Computed values

Crystal	Symmetry	Case	Method	Remark	ω<sub>max</sub>(Γ) [cm⁻¹]
Mg<sub>2</sub>AsP<sub>7</sub>	P1, #1	(001) biaxial strain, ε = +2%	PET-MAD-S 1.6 (machine-learned potential)	without LO-TO splitting	451
Cs<sub>2</sub>SeCl<sub>4</sub>Br<sub>2</sub>	I4/mmm, #139	(001) biaxial strain, ε = -3%	r2SCAN meta-GGA	without LO-TO splitting	263
V<sub>4</sub>W	R-3m, #166	-	DFT (PBEsol)	without LO-TO splitting	267
Zr<sub>3</sub>GeO<sub>8</sub>	C2/m, #12	-	r2SCAN meta-GGA	without LO-TO splitting	788
In<sub>5</sub>As<sub>4</sub>Sb	I-4m2, #119	uniaxial ε_[001] = +2.4%, ε<sub>⊥</sub> = 0	r2SCAN meta-GGA	without LO-TO splitting	217
XeBr2	I4/mmm	-	SevenNet-0+D3(BJ) (machine-learned potential)	doubtful: it relaxed to a cell whose proportions differ from the given one's by over 8%; without LO-TO splitting	351
Pd<sub>2</sub>AuAl	P4/mmm, #123	-	DFT (PBEsol)	without LO-TO splitting	327
chalcopyrite AgTlSe<sub>2</sub>	I-42d, #122	ε<sub>biax</sub> = -2.25% in the (100) plane, all other strains zero	PET-OMAD-S (machine-learned potential)	without LO-TO splitting	192
InSiTe<sub>2</sub>S	C2, #5	at a pressure of 0.5 GPa	HSE06+D3(BJ)	without LO-TO splitting	552
monoclinic SiAs	-	at a pressure of 6 GPa	HSE06+D3(BJ)	without LO-TO splitting	564
CuZrGe	I4/mmm, #139	-	PET-OMat-S (machine-learned potential)	without LO-TO splitting	245
AgCu<sub>7</sub>	P4/mmm, #123	-	GFN1-xTB (tight binding)	without LO-TO splitting	155
SrMg<sub>2</sub>S<sub>3</sub>	P-3m1, #164	-	r2SCAN meta-GGA	without LO-TO splitting	360
MgCd<sub>2</sub>Te<sub>3</sub>	Cmc2<sub>1</sub>, #36	in the MgHg<sub>2</sub>Te<sub>3</sub> lattice	r2SCAN meta-GGA	without LO-TO splitting	247
Pd<sub>7</sub>Cd	Fm-3m, #225	-1.2% [110] uniaxial strain	GFN1-xTB (tight binding)	without LO-TO splitting	191
BaSrTe<sub>2</sub>	R3m, #160	-	r2SCAN meta-GGA	without LO-TO splitting	141
Mg<sub>2</sub>HgZn<sub>5</sub>Se<sub>8</sub>	P3m1, #156	uniaxial ε_[11-20] = +3%, ε<sub>⊥</sub> = 0	r2SCAN meta-GGA	without LO-TO splitting	325
Au2In2Sb	P-3m1	-4.5% uniaxial strain along [11-20]	HSE06 hybrid DFT	without LO-TO splitting	142
GaAlS<sub>2</sub>Se	Cm, #8	-	SG4	without LO-TO splitting	489
Ti<sub>2</sub>VMoN<sub>2</sub>	Imm2, #44	uniaxial ε_[001] = -3%, ε<sub>⊥</sub> = 0	r2SCAN meta-GGA	without LO-TO splitting	667
Ba2GeTe2F2	P-4m2	-	BLYP	without LO-TO splitting	234
InAl<sub>4</sub>AsSb<sub>4</sub>	R3m, #160	in the GaAl<sub>4</sub>AsSb<sub>4</sub> lattice	r2SCAN meta-GGA	without LO-TO splitting	374
RuIr<sub>7</sub>	Fm-3m, #225	-	PET-OMat-S (machine-learned potential)	without LO-TO splitting	194
Ti<sub>3</sub>Pd<sub>5</sub>	P4/mmm, #123	(001) biaxial strain, ε = -1.5%	MACE-MPA-0 (machine-learned potential)	without LO-TO splitting	231